Computed values

We ran rev-vdW-DF2 on Ru(cyclo[CCHCHCHCHCH])/RuAl(110) (mixed Al/Ru termination) (remark: an adsorbate's ring lies on the surface, and has nearly left its metal) and found that its shortest Ru_ads–Ru_surf distance is 2.38 angstrom, its shortest interfacial Ru–Al bond, adsorbate Ru to surface Al is 2.52 angstrom, its shortest interfacial C–Al bond, adsorbate C to surface Al is 2.27 angstrom, its shortest interfacial C–Ru bond, adsorbate C to surface Ru is 2.16 angstrom, its d(Ru–C) in the adsorbate is 1.96 angstrom and its maximum C-C bond length within the adsorbate is 1.47 angstrom.